| compound | system | functional | remark | result |
|---|---|---|---|---|
| amorphous SiO₂ with 1.4 × 10¹⁴ free OH groups/cm² | etch step (*O)SiF3 + HF(g) + NH3(g) → *OH + NH3(g) + SiF4(g) (HF breaking the last Si-O back bond, with NH3 as the proton's relay; once the site has reacted with 2 HF), Si site with initial Si-F bond lengths of 1.56, 1.57 and 1.58 Å and Si-O of 1.59 Å, cleavage of the 1.59 Å bond, 1.45 nm² surface cell | rev-vdW-DF2//r²SCAN+rVV10 | not checked against measurements; one patch of a glass that a learned potential made; one site of one small amorphous model; the surface is metastable, as it has a lower form | co-adsorption energy of both molecules before reaction (negative if bound) -1.53 eV; reaction energy (from the separated reactants to the separated products) 0.03 eV |
| NH₂/NH-terminated β-Si₃N₄(0001) (6.0 and 6.0 nm⁻², respectively) | etch step (*N)SiF3 + HF(g) + H2O(g) → *NH + H2O(g) + SiF4(g) (HF breaking the last Si-N back bond, with H2O as the proton's relay; once the site has reacted with 2 HF; the site also has a dative bond), surface unit cell of 1.50 nm² | ωB97M-V//r²SCAN+rVV10 | not checked against measurements; a proton is already shared or passed in the adsorbed state; the reference surface relaxed to a lower form | co-adsorption energy of both molecules before reaction (negative if bound) -1.33 eV |